Calculations on ZnBe3O4 (I-42m) with r2SCAN yield a mass density of 4.08 g/cm3, an energy relative to the most stable decomposition products of 82 meV/atom and an atomisation energy per atom of 5.57 eV/atom.
Calculations on a (001)-oriented Ge11 Sb1 surface (P-4m2, #115) with r2SCAN+rVV10 yield a surface energy γ of 0.27 J/m2.